Computed values

ferroelectric LiNbO3 in R3c, interstitial K by r²SCAN (remark: the guest may have taken a host atom's site) => potassium Bader net charge at a total defect charge of +1 0.79 e
hafnon (HfSiO4), K_Hf by r²SCAN => potassium Bader net charge at a total defect charge of +1 0.81 e, potassium Bader net charge at a total defect charge of -3 0.81 e